1. ordered Sn1.5Ge2.5C in No. 44, (001)-plane biaxial strain: +1.5%: GGA-PBE (remark: doubtful: the k-mesh, or the interpolation on it, may be too coarse) D(E) averaged from about 0.2 eV below to about 0.2 eV above EF 0.181 states/eV per atom
2. AuIn4 in No. 68, (010)-plane biaxial strain: +2%, cell clamped out of plane: SCAN D(E) averaged from about 0.2 eV below to about 0.2 eV above EF 0.382 states/eV per atom
3. Cs2PbSiO4 in No. 164: PW91 D(E) averaged from about 0.2 eV below to about 0.2 eV above EF 0.553 states/eV per atom
4. dhcp lanthanum in No. 194, input structure in space group P63/mmc: LDA D(E) averaged from about 0.2 eV below to about 0.2 eV above EF 1.418 states/eV per atom, G_Hill 16.34 GPa, isotropic Young's modulus in the Voigt–Reuss–Hill (VRH) scheme 41.53 GPa, elastic stiffness constant C11 54.84 GPa, elastic stiffness constant C12 23.40 GPa, elastic stiffness constant C13 13.30 GPa; vs expt.: shear modulus = 14.9 GPa (dhcp), Young's modulus = 38 GPa (dhcp)
5. rocksalt aluminum arsenide: GGA-PBEsol D(E) averaged from about 0.2 eV below to about 0.2 eV above EF 0.421 states/eV per atom, average vF 7.464 10⁵ m/s
6. BiSbSeTe2 in No. 44, +2.25% uniaxial deformation along [100]: GGA-PBE D(E) averaged from about 0.2 eV below to about 0.2 eV above EF 0.637 states/eV per atom, E_strain 0.508 meV per atom, σ_uniaxial (tensile > 0) 0.363 GPa
7. rocksalt scandium nitride in No. 225: WC D(E) averaged from about 0.2 eV below to about 0.2 eV above EF 0.026 states/eV per atom
8. CaMg2 in I4/mmm: GGA-PBEsol D(E) averaged from about 0.2 eV below to about 0.2 eV above EF 0.551 states/eV per atom